Calculated properties

According to DD-PBE0 on HSE06 geometries, Cu<sub>Zr</sub> in m-ZrO<sub>2</sub> (charge 0, spin 1/2, about C1 symmetry, nucleus: Zr with 7 O at 2.04 to 2.27 Å, 4.74 Å from the atom with the most spin) (remark: hardly checked against measurements for such a metal; the isotropic part is numerically unsure by about 3 MHz; the isotropic part lacks core polarization) has an isotropic component of the ⁹¹Zr hyperfine tensor of -2.84 MHz.
At the PBEsol on HSE06 geometries level, H<sub>i</sub>–O<sub>i</sub> in ordered Hf<sub>0.5</sub>Zr<sub>0.5</sub>O<sub>2</sub> in Pc (polar orthorhombic phase, Hf and Zr in alternate (001) planes, charge 0, spin 1/2, about C1 symmetry, nucleus: Zr with 7 O at 2.10 to 2.24 Å, 3.6 Å from the atom with the most spin) (remark: this charge is never the stable one; the isotropic part is numerically unsure by about 3 MHz; the isotropic part lacks core polarization) shows an isotropic component of the ⁹¹Zr hyperfine tensor of 7.20 MHz.
At the PBEsol on HSE06 geometries level, V<sub>Si</sub> in ZrSiO<sub>4</sub> in I4<sub>1</sub>/amd (charge -1, spin 1/2, about C1 symmetry, nucleus: Zr with 8 O at 1.95 to 2.37 Å, 4.3 Å from the atom with the most spin) (remark: the state is in doubt; the isotropic part is numerically unsure by about 3 MHz; the isotropic part lacks core polarization) shows an isotropic component of the ⁹¹Zr hyperfine tensor of -5.03 MHz.